Computed values

Task: estimate the r²SCAN result for copper(I) perrhenate (Cmcm).
Answer: density 6.36 g/cm³ and cohesive energy 5.22 eV/atom
In the lab, CuReO4 (phase not stated) shows a density of 5.7 g/cm³.

Q: What does r2SCAN+rVV10 give for ordered Hf<sub>0.5</sub>Ti<sub>1.5</sub>S<sub>3</sub> (R-3)?
A: The calculated band gap is 0.00 eV.

Q: What does r2SCAN+U give for Fe<sub>8</sub>VO<sub>3</sub>(PO<sub>4</sub>)(P<sub>2</sub>O<sub>7</sub>)<sub>3</sub> (P1)?
A: The energy of formation is -2.21 eV/atom.

Task: estimate the HSE06 result for Eu<sub>6</sub>TeO<sub>12</sub> (R-3).
Answer: calculated least direct gap 3.21 eV

Q: What does r²SCAN give for Na<sub>6</sub>WO<sub>4</sub>(O<sub>2</sub>)<sub>2</sub> (P2<sub>1</sub>/m)?
A: The energy of formation is -1.66 eV/atom.

Task: estimate the r²SCAN result for Zr4PdCuGe4P2S2 (P-4m2).
Answer: density 6.63 g/cm³, energy above competing phases 128 meV/atom, cohesive energy 5.15 eV/atom and states at Fermi level 0.35 per eV per atom

Q: What does r²SCAN give for a (010)-oriented surface of LiTl<sub>11</sub>Pa<sub>4</sub>F<sub>32</sub> (Cm)?
A: The surface energy is 0.33 J/m2.

Q: What does r2SCAN+rVV10 give for Na4P2Se6 (P21/c)?
A: The density is 3.34 g/cm³, the energy above competing phases is 19 meV/atom and the cohesive energy is 3.14 eV/atom.

Q: What does r2SCAN+rVV10 give for Bi3SbS6 (P21/m)?
A: The bulk modulus is 36 GPa.

Q: What does r²SCAN give for Hf<sub>2</sub>AgB<sub>3</sub> (Cmcm)?
A: The density is 11.55 g/cm³, the cohesive energy is 6.47 eV/atom and the states at Fermi level is 0.188 per eV per atom.

Q: What does r²SCAN give for Ca<sub>2</sub>Mg<sub>3</sub>AgAs<sub>4</sub> (P-3m1)?
A: The volume is 23.0 Å³/atom.

Task: estimate the PBEsol result for a (10-10)-oriented surface of Pr<sub>3</sub>Si<sub>2</sub> (R-3).
Answer: surface energy 1.00 J/m2